When O2RbY (R-3m) (in the unit cell of RbLaO2) is calculated with HSE06@PBE, the calculated E_g is 4.57 eV.